{"compound": "InGaZnO4 in a low-density amorphous state at 4.75 g/cm³", "system": "In atom (bonded to 5 O; 3.61 Å from the defect) at an O vacancy (charge 0; the missing O was bonded to 2 Ga and 1 Zn; nearest metals Ga at 2.1 Å, Ga at 2.4 Å, Zn at 2.6 Å, In at 3.6 Å and In at 3.6 Å)", "method": "HSE06 on r2SCAN geometries", "remark": "such values missed their lab check, which had only other elements; a learned potential made the glass", "quadrupole coupling C_Q of ¹¹⁵In [MHz]": 296}